1. melt-quenched amorphous InGaZnO<sub>4</sub> (quench rate 270 K/ps), O atom (bonded to 2 In and 2 Ga; 2.66 Å from the defect) at an O vacancy holding one H (charge +1; as H on metal; the missing O was bonded to 1 In and 3 Zn; nearest metals Zn at 1.9 Å, Zn at 2.3 Å, In at 2.6 Å, Zn at 2.9 Å and Ga at 3.2 Å): LAK on r²SCAN geometries (remark: such values missed their lab check; a learned potential made the glass; includes a lasting rearrangement of the glass) quadrupole coupling C_Q of ¹⁷O 3.58 MHz